Simulation summary

Q: What does rev-vdW-DF2 give for an ordered monolayer of the carboxylic acid C7HF5O2 (R-COOH → RCOO* + ½ H2, R = pentafluorophenyl) on bare Al(111) (4.15 molecules per nm², 2 per cell) (remark: not checked against measurements)?
A: The work function of the uncoated surface is 4.23 eV.